Simulation summary

When a Ge vacancy near the interface of SiO2 on Si0.75Ge0.25(001) strained to Si (2.1 Å into the Si0.75Ge0.25 from interface 1, at a site bonded to 1 Ge + 3 Si) is calculated with DFT-HSE06 (remark: one site in one model; one charge is only metastable; the defect moves or rebonds away from this site; includes a wider rearrangement of the stack; its rebonding leaves an atom further out short of a bond; not converged with the cell's size; this method missed its lab check; includes rebonding), the ionic relaxation energy in charge state +1 after a vertical transition from charge state +2 is 0.19 eV and the configuration-coordinate difference ΔQ between the +2 and +1 charge states is 16.5 amu^½ Å.